Calculated properties

1. otherwise clean Al0.25Ga0.75N(10-10) surface, reaction Mg(C5H5)2(g) + NH2* → NH(MgC5H5)* + C5H6(g) (exchange with a surface group; the two bonds swap partners) at a surface Ga atom, neighbouring N atom carrying H, lateral cell area 1.29 nm²: r2SCAN+rVV10 (remark: crowded by its periodic images; one random arrangement of the alloy; the saddle covers only a later part of the step) d(Mg–N) at the TS (bond formed) 2.02 Å, d(C–H) at the TS (bond formed) 1.20 Å, TS bond length r(Mg–C), shortest of 5 bonds broken in the reaction 3.16 Å, TS bond length r(Mg–C), longest of 5 bonds broken in the reaction 3.91 Å, R(N-H) in the transition-state geometry, bond broken 1.72 Å, lower bound on the imaginary mode frequency at the first-order saddle point 264 cm-1
2. clean GaN(10-10), reaction Mg(C5H5)2(g) → MgC5H5* + C5H5* (dissociative adsorption; MgC5H5 goes to the N atom and C5H5 to the Ga atom) at two top atoms that surface each other across a trough (bare Ga and bare N), 1.32 nm² cell: r2SCAN+rVV10 (remark: crowded by its periodic images; the saddle covers only a later part of the step) d(Mg–N) at the TS (bond formed) 2.05 Å, d(C–Ga) at the TS (bond formed) 2.23 Å, TS bond length r(Mg–C), shortest of 5 bonds broken in the reaction 2.68 Å, TS bond length r(Mg–C), longest of 5 bonds broken in the reaction 4.73 Å, lower bound on the imaginary mode frequency at the first-order saddle point 112 cm-1